Computed values

1. I-42m Zr3GeO8(101) on P63/mmc MoTe2(0001): r2SCAN+rVV10 with HSE06 band edges valence band offset ΔE$_{v}$ (positive if lower in MoTe$_{2}$) -2.21 eV, conduction band offset ΔE$_{c}$ (positive if lower in MoTe$_{2}$) 2.30 eV
2. NaBiO$_{3}$(0001) (R$\bar{3}$) covered by SnSe(100) (Pnma): r2SCAN+rVV10 with HSE06 band edges valence band offset ΔE$_{v}$ (positive if lower in NaBiO$_{3}$) 2.76 eV, conduction band offset ΔE$_{c}$ (positive if lower in NaBiO$_{3}$) 1.11 eV
3. CdZnTe$_{2}$(001) (P$\bar{4}$m2) [zincblende (100)] covered by Hg$_{3}$S$_{2}$Cl$_{2}$(100) (I2$_{1}$3): r2SCAN+rVV10 with HSE06 band edges valence band offset ΔE$_{v}$ (positive if lower in CdZnTe$_{2}$) -2.19 eV, conduction band offset ΔE$_{c}$ (positive if lower in CdZnTe$_{2}$) -0.64 eV
4. LaRhO$_{3}$(100) (Pnma) covered by AlSb(110) (F$\bar{4}$3m): r2SCAN+rVV10 with HSE06 band edges valence band offset ΔE$_{v}$ (positive if lower in LaRhO$_{3}$) 0.57 eV, conduction band offset ΔE$_{c}$ (positive if lower in LaRhO$_{3}$) -0.03 eV
5. YSF(10$\bar{1}$0) (P6$_{3}$/mmc) covered by MgO(100) (Fm$\bar{3}$m): r2SCAN+rVV10 with HSE06 band edges valence band offset ΔE$_{v}$ (positive if lower in YSF) 0.17 eV, conduction band offset ΔE$_{c}$ (positive if lower in YSF) 3.33 eV
6. CdTe(110) (F$\bar{4}$3m) covered by InSb(110) (F$\bar{4}$3m): r2SCAN+rVV10 valence band offset ΔE$_{v}$ (positive if lower in CdTe) 0.65 eV; vs experiment: the interface of InSb with CdTe: valence band offset = 0.87 eV (InSb's edge is the higher)
7. ZnSe(100) (F$\bar{4}$3m) covered by AlGaAs$_{2}$(001) (P$\bar{4}$m2) [zincblende (100)], lattice match 2: r2SCAN+rVV10 with dielectric-dependent hybrid r2SCAN band edges (remark: not checked against measurements) valence band offset ΔE$_{v}$ (positive if lower in ZnSe) 0.59 eV, conduction band offset ΔE$_{c}$ (positive if lower in ZnSe) -0.31 eV
8. CdSnAs$_{2}$(110) (I$\bar{4}$2d) covered by AlInAs$_{2}$(100) (P$\bar{4}$m2) [zincblende (110)]: r2SCAN+rVV10 with HSE06 band edges (remark: not checked against measurements) valence band offset ΔE$_{v}$ (positive if lower in CdSnAs$_{2}$) -0.32 eV, conduction band offset ΔE$_{c}$ (positive if lower in CdSnAs$_{2}$) 0.89 eV